DFT results

A (010) slab of TlAgTe in Pnma, #62 (thickness t = 9.9 Å) was studied in HSE06@PBE, where its theoretical minimum direct band gap equals 1.808 eV.
SrCa2AsBr3 in P4/mmm was studied in DFT-LDA, where its theoretical Eg equals 1.03 eV.
Within MS2, a (100) slab of lutetium nickel borocarbide (LuNi₂B₂C) in I4/mmm, #139 (thickness t = 5.1 Å) is found to have a work function φ of 4.29 eV.
Within PBE0@PBE, a 2D sheet of BiSbTe₃ in R3m, #160 (3 layers thick) (remark: doubtful) is found to have a VBM depth below vacuum of 4.96 eV.
Within GGA-PBE, WNbSi₄ in C2/m, #12 is found to have an electronic DOS in a window of about ±0.4 eV centered on the Fermi energy of 0.262 states/eV per atom.
ordered Hf₀.₅Zr₀.₅N in P6̄m2, #187 was studied in WC (remark: doubtful), where its mean magnitude of the group velocity on the Fermi surface equals 5.784 10⁵ m/s.
A neutral N monovacancy (site 3 of 8) in GeSi₂N₄ in Pm, #6 (28 atoms/cell) was studied in GGA-PBEsol (remark: doubtful), where its total spin magnetic moment of the cell equals 0.500 Bohr magnetons and its maximum spin magnetic moment on a single atom equals 0.048 Bohr magnetons.
As measured, AlP (F-43m) has a band gap of 2.45 eV (300 K). Within HSE, zinc-blende aluminium phosphide is found to have a theoretical Eg of 2.29 eV.